First-principles data

Q: What does DFT-r2SCAN give for Al6IrNi6Si2 (R-3m, No. 166)?
A: The shear modulus is 54 GPa and the Young's modulus is 148 GPa.

Q: What does DFT-r2SCAN give for TiScC2 (R-3m, No. 166)?
A: The shear modulus is 122 GPa and the Young's modulus is 307 GPa.

Q: What does DFT-HSE06 give for MgSnP2 (I-42d)?
A: The calculated least direct gap is 2.10 eV and the calculated band gap with spin-orbit coupling is 2.09 eV.

Task: estimate the r²SCAN+rVV10 result for Cd2S2HBr (P2_1/m, No. 11).
Answer: energy of formation -0.67 eV/atom

Q: What does DFT-r2SCAN give for Ta15SnGeC14 (P21/m)?
A: The volume is 12.0 Å³/atom.

Task: estimate the DFT-r2SCAN result for Ga3ZnNi4 (Cmmm, No. 65).
Answer: calculated band gap 0.00 eV

Q: What does r²SCAN+rVV10 give for SrCaTeSe (P4/nmm)?
A: The density is 4.45 g/cm³, the energy above competing phases is 37 meV/atom and the cohesive energy is 4.49 eV/atom.

Task: estimate the r²SCAN+rVV10 result for the (0 0 1) surface of LiNa3P2O7 (C222_1, No. 20).
Answer: semilocal ionisation energy 6.31 eV and semilocal electron affinity 0.45 eV

Task: estimate the DFT-HSE06 result for Th5Y10H4O20F6 (C2/m, No. 12).
Answer: calculated band gap 5.28 eV

Task: estimate the DFT-r2SCAN result for the (1 0 0) surface of Be3GePN5 (Pna2_1, No. 33).
Answer: surface energy 2.00 J/m2

Q: What does DFT-r2SCAN give for Ir2FeRe (P4/mmm, No. 123)?
A: The density is 18.72 g/cm³, the energy above competing phases is 80 meV/atom, the cohesive energy is 6.74 eV/atom and the states at Fermi level is 0.63 per eV per atom.

Task: estimate the DFT-r2SCAN result for TaBaO3 (Pm-3m, No. 221).
Answer: energy of formation -3.14 eV/atom

Q: What does revTPSS give for CoLa3Si5 (R32, No. 155)?
A: The net moment is 0.00 μB/atom.

Q: What does DFT-r2SCAN give for Ti2W7N10 (P4/mmm)?
A: The net moment is 0.00 μB/atom.

Task: estimate the DFT-r2SCAN result for perovskite TiHgO3 (R-3c, No. 167).
Answer: volume 11.4 Å³/atom

Q: What does derived from HSE06, and from the study of a defect (r²SCAN, against HSE06's band edges) give for an interstitial hydrogen atom (H(i)) in SnTiHf2O8 (P2, No. 3)?
A: The formation energy of H⁺ at hydrogen's donor level is 1.66 eV.

Q: What does DFT-r2SCAN give for Hf4Ge2N3 (P6_3/mmc, No. 194)?
A: The shear modulus is 95 GPa and the Young's modulus is 242 GPa.

Q: What does DFT-r2SCAN give for tetragonal YLiO2 (I4_1/amd, No. 141)?
A: The energy of formation is -3.14 eV/atom.

Task: estimate the DFT-r2SCAN result for YGe (Pnma, No. 62).
Answer: shear modulus 61 GPa and Young's modulus 148 GPa

Task: estimate the DFT-r2SCAN result for Ga5AlB6O18 (P-3, No. 147).
Answer: electronic permittivity by r2SCAN 3.39

Task: estimate the r²SCAN+rVV10 result for In25Se24 (C2/m, No. 12).
Answer: bulk modulus 20 GPa

Q: What does DFT-r2SCAN give for Rh3NaO6 (Cmcm, No. 63)?
A: The bulk modulus is 65 GPa.

Q: What does DFT-r2SCAN give for GaCo4Nb4Ge3 (P-43m, No. 215)?
A: The net moment is 0.00 μB/atom.

Q: What does DFT-HSE06 give for SrCa2ONF (Pnma)?
A: The calculated band gap is 1.81 eV.

Task: estimate the DFT-HSE06 result for K3Mg2Cl7 (I4/mmm).
Answer: calculated least direct gap 6.58 eV

Q: What does DFT-HSE06 give for SnTi3NiMgO10 (P-1, No. 2)?
A: The volume is 10.8 Å³/atom.

Q: What does r²SCAN+rVV10 give for Ga2Th2NaGe2N2 (R-3m, No. 166)?
A: The energy of formation is -0.98 eV/atom.

Q: What does DFT-r2SCAN give for ZnAl (P-6m2)?
A: The net moment is 0.00 μB/atom.

Task: estimate the DFT-r2SCAN result for NaHf4N5 (Immm).
Answer: net moment 0.00 μB/atom

Q: What does DFT-r2SCAN give for LaP3O9 (C222_1, No. 20)?
A: The bulk modulus is 69 GPa.

Q: What does r²SCAN with the RPA's correction give for a neutral vacancy on the iron sublattice (V(Fe)) in Al2NiFe (Fm-3m, No. 225)?
A: The energy of a vacancy of Fe with the RPA's correction is -0.24 eV.

Task: estimate the DFT-r2SCAN result for the (01-12) surface of Pd7SrClF15 (R3, No. 146) (remark: may be polar).
Answer: surface energy 0.63 J/m2